Calculated properties

We ran PW91 on BaSnZr₂O₆ in Pmm2 and found that its lowest zone-center optical phonon frequency (negative if imaginary) is 59.03 cm^-1. When In₂AlSb₂As in P3m1 is calculated with DFT-PBEsol, the volumetric mass density is 5.198 g cm⁻³, the ⟨dNN⟩ is 2.639 Å, the lattice parameter a is 4.430 Å, the c is 10.81 Å and the Sb-site bond length averaged over the 4 nearest neighbours is 2.753 Å. We ran DFT-r2SCAN on ordered Ge₀.₇₅Si₀.₂₅O₂ in R3̄ (-1% biaxial strain in the (10-10) plane) and found that its average volume per atom is 8 Å³ per atom. We ran PBEsol0 on ZnSnO₂ in P4mm and found that its calculated direct band gap is 3.185 eV. When CdHgZnS3 in P3m1 is calculated with DFT-PBE, the average volume per atom is 24 Å³ per atom. When ordered ZnS₀.₈Se₀.₂ in R3m is calculated with PET-OMat-S (machine-learned potential), the average volume per atom is 21 Å³ per atom. When HfZrTi₂O₈ in P422 is calculated with DFT-r2SCAN, the calculated band-gap energy is 3.4 eV. We ran DFT-PBEsol on FeCoPd in Imm2 and found that its average DOS within approximately ±0.2 eV of the Fermi level is 1.092 states/eV per atom, its average electron speed at the Fermi level is 2.504 10⁵ m/s, its degree of spin polarisation around EF is -74.47 %, its largest atomic spin magnetic moment is 2.754 μ_B, its Drude plasma energy ħω_p averaged over directions is 5.730 eV and its bulk resistivity × MFP, directional mean is 7.997 10⁻¹⁶ Ω m². When Co₃Cu in P3̄m1 (+0.75% biaxial strain in the (11-20) plane) is calculated with PET-OMat-S (machine-learned potential), the average volume per atom is 11 Å³ per atom. When Sr₂HfRuO₆ in C2/m is calculated with LAK, the average DOS within approximately ±0.2 eV of the Fermi level is 0.281 states/eV per atom, the degree of spin polarisation around EF is -100 % and the largest atomic spin magnetic moment is 1.442 μ_B. We ran MACE-MPA-0 (machine-learned potential) on Ag₂NiSn in Pm and found that its bulk elastic modulus is 68 GPa. When half-Heusler ScNiSb is calculated with DFT-PBEsol, the polycrystalline shear modulus in the Voigt-Reuss-Hill approximation is 73.09 GPa, the E_Hill is 180.3 GPa, the elastic constant C11 is 215.5 GPa, the elastic constant C12 is 61.38 GPa and the elastic constant C44 is 70.56 GPa. We ran DFT-PBEsol on ordered Sn₀.₆₂₅Si₀.₃₇₅ in P1 and found that its average volume per atom is 26 Å³ per atom. When ordered K₀.₈Na₀.₂Cl in C2/m (+1% biaxial strain in the (001) plane) is calculated with DFT-PBE, the longest K–neighbour distance in the first coordination sphere is 3.226 Å and the lattice strain Δd/d0 of the (001) planes is -0.695 %. We ran LAK on PtGe₄ in P4/nbm and found that its calculated band-gap energy is 0.0 eV. When La₂TiVO₆ in Fm3̄m is calculated with DFT-PBEsol, the calculated band-gap energy is 0.0 eV.